First-principles data

According to r2SCAN, K2Cr3S6 (space group C2/m) (remark: the magnetic order is undecided) has a maximum local magnetic moment of 2.73 Bohr magnetons, a net magnetization of 0.39 T, an abs((N_↑ − N_↓)/(N_↑ + N_↓)) at E_F of 98 % and a FM stabilisation energy against the most favourable competing order of 2 meV per magnetic atom.

According to r2SCAN, Y5Si3 (space group I4/mcm, No. 140) has a D_calc of 4.52 g cm⁻³, an E_hull (compound itself excluded from the hull) of 63 meV per atom, an E_coh per atom of 5.05 eV/atom and an electronic density of states at the Fermi level N(E_F) of 0.93 per eV per atom. Measurements on Y5Si3 (P63/mcm) find a density of 4.56 g/cm³ (X-ray).

According to r2SCAN+rVV10, 4Hb-tantalum disulfide has an elongation of the equilibrium crystal habit of 1, a degree of flatness of the equilibrium particle shape of 3.33, a percentage area of the main crystallographic form in the equilibrium habit of 58 %, a weighted surface energy of the Wulff shape of 0.43 J/m^2, an energy of formation for a particle 5 nanometres in size of -1.120 eV/atom and an equilibrium crystal shape (ECS) sphericity Ψ of 0.73.

At the r2SCAN level, the (10-11) Na3PtAu2Sn3 surface (space group P-62m, No. 189) shows an E_surf of 0.6 J/m^2.

According to r2SCAN, Ni5Ga4As2 (space group Immm, No. 71) has a total magnetic moment per atom of 0.0 μ_B/atom.

At the r2SCAN+rVV10 level, SrDy3Si4 (space group P21/m, No. 11) shows an E_f of -0.8 eV/atom.

According to r2SCAN, Ti25W5N29 (space group P4/m, No. 83) has a D_calc of 7.33 g cm⁻³, an E_coh per atom of 6.67 eV/atom and an electronic density of states at the Fermi level N(E_F) of 0.399 per eV per atom.

At the r2SCAN level, Na2ZrTeO6 (space group R3, No. 146) shows a B_0 of 77 GPa.

At the HSE06 level, Sr2SnSe5 (space group P21212, No. 18) shows a theoretical E_g of 1.8 eV.

According to r2SCAN+rVV10, ZnHfN2 (space group P3m1, No. 156) has an E_f of -1.2 eV/atom.

According to r2SCAN, CeScSb2 (space group R-3m, No. 166) has a volume of 30 Å3/atom.

At the r2SCAN level, ordered Cd0.25Zn0.75Se0.25S0.75 (space group Cm, No. 8) shows a volume of 22 Å3/atom.